Y₃ScSi₄O₁₄ (P2) was studied in r2SCAN meta-GGA, where its shear modulus equals 65 GPa and its E equals 171 GPa.
intermetallic Re₄RuAl₃ (P4/mmm) was studied in DFT (PBEsol), where its shear modulus equals 137 GPa and its E equals 350 GPa.
Within r2SCAN meta-GGA, the calcium platinum rhodium oxide CaPtRh₂O₆ (Cmmm) is found to have a shear modulus of 77 GPa and an E of 207 GPa.
Within r2SCAN meta-GGA, NaBiS2 (R-3m) is found to have a shear modulus of 28 GPa and an E of 69 GPa.
Within r²SCAN+rVV10, L12 ZrIr3 (Pm-3m) is found to have a shear modulus of 170 GPa and an E of 428 GPa.
Li₄Al₂Ti₅Nb₄O₂₅ (P1) was studied in r2SCAN meta-GGA, where its shear modulus equals 71 GPa and its E equals 186 GPa.
the silver tungsten oxide Ag₄WO₅ (I-4) was studied in r²SCAN+U, where its shear modulus equals 6 GPa and its E equals 18 GPa.
Li₁₁NiV₃O₁₀F₅ (C2) was studied in r²SCAN+U, where its shear modulus equals 70 GPa and its E equals 171 GPa.
Within r²SCAN+rVV10, the potassium thallium indium telluride KTlIn₂Te₄ (I422) is found to have a shear modulus of 16 GPa and an E of 39 GPa.
the lanthanum magnesium antimonide La₃MgSb₅ (P6₃/mcm) was studied in r2SCAN meta-GGA, where its shear modulus equals 20 GPa and its E equals 53 GPa.
Within r²SCAN+U, the thallium iron oxide TlFeO₃ (Pnma) is found to have a shear modulus of 73 GPa and an E of 192 GPa.
Within r2SCAN meta-GGA, Ti5Ga2C3 (R-3m) is found to have a shear modulus of 129 GPa and an E of 306 GPa.